atomic phosphorus incorporated interstitially just below the (100)-oriented Ir surface, 1.7 P atoms/nm², most stable site up to 2.15 Å deep by BEEF-vdW on rescaled rev-vdW-DF2 geometries (remark: the same calculation in rev-vdW-DF2 missed its lab check on pure metals; the real surface reconstructs, unlike this one; a host atom moved far off its site; reference state: not fully relaxed) => energy relative to the P adatom 2.83 eV
Pt at the fcc Rh Σ5 (210)[001] symmetric tilt GB, substituting for Rh 1.9 Å from the boundary plane, one solute atom per 0.81 nm² by DFT-r2SCAN (remark: this method missed its lab check) => solute segregation energy, referenced to a substitutional site in bulk Rh (negative values favour segregation) -0.13 eV
bare GaN(10-10), surface N atom (bonded to 3 Ga, and to C of the adsorbate; 0.1 Å above the adsorbate-free surface's top heavy atom) beside intact adsorbed hexafluoroacetylacetone (enol), coverage 1.01 per nm² by r2SCAN ΔSCF on r2SCAN+rVV10 geometries (remark: its lab check passed, but had no case like this; at best metastable, as a reacted form is lower) => BE(N 1s) relative to E_vac of the surface prior to adsorption (single-line experimental calibration) 402.52 eV, ΔEB(N 1s) relative to the substrate line 0.73 eV, N 1s CLS in the initial-state approximation, relative to the substrate peak 0.42 eV, final-state term of ΔEB(N 1s) relative to the substrate peak 0.31 eV
Ti grain-boundary diffusion in fcc Cu along the Σ5 (210)[001] symmetric tilt boundary by DFT-PBEsol (remark: the same calculation in r2SCAN missed its lab check) => activation energy for diffusion along [001] (including any defect formation energy) 1.02 eV, activation energy for diffusion along [1-20] (including any defect formation energy) 1.57 eV